PBE0-D3(BJ)//ωB97X-D3(BJ) gives the gas-phase dissociative ionization e⁻ + BH2(SMe) → BH2 + SMe⁺ (rearranged) + 2 e⁻ (remark: not checked against measurements) a thermochemical threshold Eth(0 K) of 12.72 eV.

DFT-r2SCAN predicts that a Zn atom (bonded to 4 O; 2.08 Å from the defect) at an O vacancy (charge 0; the missing O was bonded to 1 Ga and 2 Zn; nearest metals Ga at 1.4 Å, Zn at 1.5 Å, Zn at 2.1 Å, Zn at 3.1 Å and In at 3.5 Å) in amorphous In-Ga-Zn oxide (In:Ga:Zn = 2:1:3) (remark: not checked against measurements; a learned potential made the glass; with the core hole its sign may differ) has a Zn 1s BE shift (initial state only) vs. mean Zn BE of the defect-free film of 0.46 eV and an initial-state Zn 1s core-level shift (CLS) from the same atom's binding energy in the pristine structure of 0.66 eV.

PBEsol ΔSCF on HSE06 geometries predicts that an O atom (bonded to 1 Si at 1.56 Å and 1 Hf at 2.01 Å with an angle of 126°; 0.1 Å into the amorphous HfO2 from the SiO2/HfO2 interface nearest the channel's upper face) in a stack of HfO2/SiO2 on Si0.5Ge0.5(001) strained to Si (remark: atoms' shifts narrowly missed their lab check; one small model of the interface; the alloy is an ordered stand-in; a final state kept from drawing electrons into an empty level; includes this model's interface dipole) has an O 1s core-level shift (CLS) from the average BE inside the amorphous SiO₂ covering the channel's upper face of -1.57 eV, an initial-state (IS) core-level shift ΔEIS of O 1s, with the mean binding energy inside the amorphous SiO₂ on the channel's top face taken as zero of -1.10 eV and a core-hole relaxation part of the O 1s chemical shift with respect to the interior average of the amorphous SiO₂ on the channel's upper surface of -0.47 eV.

r2SCAN on HSE06 geometries gives the F-F pair (F(O)–F(O)) in theta-alumina (charge +1, spin 1/2, on the O site with 3 Al at a mean 1.83 Å and the O site with 3 Al at a mean 1.79 Å, about C1 symmetry, nucleus: F with 3 Al at 1.84 to 1.98 Å, part of the defect, 1.9 Å from the atom with the most spin) (remark: this charge is never the stable one) a net spin within the atom's Voronoi cell of 0.107 electrons.

PBEsol + Landauer transport gives Sn substituting for Ti at the (113) twin boundary in C54 TiSi₂ (1.4 nm⁻² solute, setting a < b < c) (remark: the same calculation in r2SCAN missed its lab check on pure metals' clean boundaries; may not be converged) an added area-specific resistance vs. the undoped boundary of 0.42 fΩ m², an areal resistance of 2.08 fΩ m², a mean probability of electron backscattering at the interface of 55.5 % and a Landauer conductance per unit area of 0.2670 ×10¹⁵ S/m².

HSE06 ΔSCF on r2SCAN+rVV10 geometries predicts that an F atom (bonded to C; one of 2 alike) of intact adsorbed CHF3 on fluorinated m-HfO₂(1̄11) at a coverage of 18.3 F atoms nm⁻² (θ = 0.76 nm⁻²) (remark: its lab check passed, but had no case like this; the surface is metastable, as it has a lower form) has a F 1s binding energy (referenced to the vacuum level of the adsorbate-free surface, calibrated to one measured line) of 694.43 eV.

PBEsol on rescaled r2SCAN geometries gives a freestanding 1.91 nm (100) film of cubic osmium monosilicide (Pm3̄m) (13 atomic planes, both outermost planes Si, [010] transport at 300 K) (remark: not checked against measurements; functionals differ widely on its moments) a width-normalized ballistic conductance of 16.6 G₀/nm, a ballistic conductance per unit cross-sectional area of 0.673 ×10¹⁵ S/m², a ballistic conductance per unit area normalised by its bulk value of 1.51 and a conductivity ratio σ/σ_bulk assuming equal, constant relaxation times of 0.794.

DFT-HSE06 predicts that a Ga atom (bonded to 5 O at 1.79 to 2.16 Å; 2.7 Å from the defect's centre; 4.7 Å into the amorphous InGaZnO4 from the interface) at an O vacancy with added N (charge +5; 2.8 Å into the amorphous InGaZnO4 from the interface) in a stack of amorphous SiO2 on amorphous InGaZnO4 (model 2) (remark: one small model of the interface; includes a wider rearrangement of the stack; an unsure alignment; atoms move off their sites; the defect has rebonded away from its first site) has a net charge on Ga from ground-state IAO population analysis of 1.05 e.

PBE0-D3(BJ)/SMD//B3LYP-D4 gives Si–N bond cleavage by aqueous H₂F₃⁻ in the silicon nitride cluster model Si(NH₂)(OH)₂-NHSiH₃ (3 additional explicit water molecules, 1 M etchant, associative mechanism) (remark: this method missed its lab check; probably overstates the barrier, as another protonated group would leave first; ωB97M-V's Si-N barriers are far below those from measured etch rates) a ΔG‡(25 °C, largest rise from reactants or any earlier minimum) of 32.9 kJ mol⁻¹ and a log10 of the per-bond transition state theory rate in s⁻¹ at 25 °C in 1 M etchant of 7.0.

DFT-r2SCAN predicts that a free-standing 1.21 nm diameter [110] nanowire of OsAl (Pm-3m) (36 atoms per repeat, as Al18Os18, 300 K, current along the wire) (remark: not checked against measurements; magnetic here, unlike the bulk, perhaps spuriously; functionals differ widely on its moments) has a ballistic conductance for a Fermi level shift of -0.2 eV of 7.12 G₀, a ballistic conductance for a Fermi level shift of -0.1 eV of 5.43 G₀, a ballistic conductance for a Fermi level shift of +0.1 eV of 4.84 G₀ and a ballistic conductance for a Fermi level shift of +0.2 eV of 5.47 G₀.

PBEsol ΔSCF on r2SCAN+rVV10 geometries predicts that a surface Ga atom (bonded to 3 As, and to C of the adsorbate; 0.5 Å below the adsorbate-free surface's top heavy atom) beside intact adsorbed CO on bare, unpassivated (110) GaAs (θ = 0.74 nm⁻²) (remark: its lab check passed, but had no case like this) has a Ga 2p3/2 chemical shift referenced to the substrate's own Ga 2p3/2 line of 0.29 eV.

r2SCAN+rVV10 gives initially bare Si0.5Ge0.5(100), with buckled dimers (p(2×2)), after adsorbing 4.9 H per nm² (1.23 nm² cell) (remark: from a provisional projection; one random arrangement of the alloy) a mean ICOHP of the intact back bonds to Ge, Si before the modification (surface Ge bonded to 1 H of the added atoms) of -4.77 eV and a mean ICOHP of the intact back bonds to Ge, Si after the modification (surface Ge bonded to 1 H of the added atoms) of -5.16 eV.

r2SCAN+rVV10 gives a C atom (in C3H9Si; bonded to 3 H and Si; one of 2 alike) of the adsorbed product of the step SiMe3(NMe2) → SiMe3* + NMe2* on bare Re(0001) (coverage 0.95 per nm²) (remark: the product may have lower forms) a min. C-H bond distance of 1.09 Å, a length of the longest carbon–hydrogen bond of 1.10 Å, an interatomic distance between bonded C and Si atoms of 1.91 Å and a vertical distance above the highest heavy atom of the adsorbate-free surface of 3.2 Å.

LAK ΔSCF on r2SCAN geometries gives the O atom (of those within 4 Å) whose 1s level changes most at an O vacancy (charge +2) in amorphous 2:1:1 indium-gallium-zinc oxide (remark: not checked against measurements; a learned potential made the glass; some sites aren't minima in HSE06; some sites include a lasting rearrangement of the glass) a dispersion (1 s.d.) of oxygen 1s core-level shifts among 34 sites of 0.40 eV.

DFT-HSE06 predicts that the F-As pair (F(C)–As(Si)) in 4H-silicon carbide (4H polytype, charge +1, spin 1/2, on the hexagonal site of Si and the quasi-cubic site of C, about C1 symmetry, nucleus: Si with 4 C at 1.88 to 1.90 Å, 2.96 Å from the atom with the most spin) has a net spin within the atom's Voronoi cell of 0.025 electrons, a net s-electron spin within the atom's projector augmented-wave sphere of 0.003 electrons, a p-orbital spin population in the atom's PAW sphere of 0.004 electrons and a d-projected spin magnetization within the atom's PAW sphere of 0.006 electrons.

RPBE on r2SCAN geometries predicts that vacancy-mediated W diffusion in tetragonal Ru₂Al₃ (I4/mmm) (Al-site substitutional–vacancy pair, vacancy also on the Al site) (remark: not checked against measurements; activation energies built on it missed their lab check) has a migration energy in the (001) plane of 1.46 eV, an upper-bound activation energy for migration in three dimensions of 3.57 eV and an energy of the highest solute–vacancy exchange transition state above the lowest-energy solute–vacancy pair of 1.46 eV.